Computed values

PbMoSbO<sub>4</sub> in P4<sub>2</sub>/m by r²SCAN+U+rVV10 → volume 16.6 Å³/atom
PbZnTeO<sub>6</sub> in P321 by DFT (r2SCAN) → shear modulus 62 GPa, Young's modulus 165 GPa
ilmenite-type TiSnO<sub>3</sub> in R-3 by G0W0@r²SCAN → calculated excess of the least direct gap over the band gap by G0W0, before the exciton 0.44 eV
SbClF2 in Ama2 by DFT (r2SCAN) → density 3.71 g/cm³, energy above competing phases 25 meV/atom, cohesive energy 3.38 eV/atom
AlV4O8 in R3m, element: Li by r²SCAN+U → mean binding energy of Li in the voids 3.81 eV, mean voltage on filling with Li 3.81 V, swelling on filling with Li 1.6 %, energy above rivals once filled with Li 13 meV per atom
MgRh<sub>3</sub>Ge<sub>2</sub>(212) in Pnma by DFT (r2SCAN) → work function 4.55 eV
Ni<sub>9</sub>Cu<sub>3</sub>Ge<sub>4</sub>P<sub>2</sub> in P-62m by DFT (r2SCAN) → magnetic moment 0.00 μB/atom
Zr<sub>6</sub>C<sub>5</sub>N(131) in C2/m by DFT (r2SCAN) (remark: on (131), nearest to C and Zr) → barrier to splitting adsorbed NH3 in r2SCAN 0.85 eV, barrier to splitting gaseous NH3 in r2SCAN 0.03 eV, energy of NH3's fragments side by side in r2SCAN -0.49 eV, transition-state energy for splitting NH3 in r2SCAN 0.03 eV
Hf5Tl2Te2 in I4/mmm by r²SCAN+rVV10 → density 11.68 g/cm³, energy above competing phases 72 meV/atom, cohesive energy 5.13 eV/atom, states at Fermi level 0.62 per eV per atom
KLi<sub>6</sub>Ti<sub>8</sub>B<sub>24</sub> in P6/mmm by DFT (r2SCAN) → density 3.06 g/cm³, energy above competing phases 44 meV/atom, cohesive energy 5.77 eV/atom, states at Fermi level 0.13 per eV per atom
BaLaCuO<sub>2</sub>(BO<sub>3</sub>) in P4bm by DFT (r2SCAN) → formation energy -2.73 eV/atom
HgZn3S4 in P-43m, (110) surface by r²SCAN+rVV10 → adsorption energy of whole H2O in the try's functional -1.07 eV